formula; symmetry; theory; energy separation between the spin-up and spin-down valence-band maxima [eV]
YbAl3(BO3)4; R32; DFT-r2SCAN; 0.04
RbNa2BeF6; C2/c; DFT-r2SCAN; 0.01